First-principles data

| Crystal | Symmetry | Theory | Result |
|---|---|---|---|
| CsAgAsCl<sub>6</sub> | C2, No. 5 | PET-OMAD-S (machine-learned potential) | lowest ω<sub>opt</sub>(Γ) (< 0 if imaginary) 28.43 1/cm |
| Hg<sub>3</sub>ZnSe<sub>2</sub>Te<sub>2</sub> | Pmm2, No. 25 | PET-OMat-S (machine-learned potential) | Voigt–Reuss–Hill shear modulus 15.39 GPa; modulus of elasticity (Hill average) 40.81 GPa; Poisson's ratio (Hill) 0.326; aggregate compressional wave velocity V<sub>P</sub> 2.911 km/s; polycrystalline transverse sound velocity 1.478 km/s; elastic-constant Debye temperature T<sub>D</sub> 155.6 K |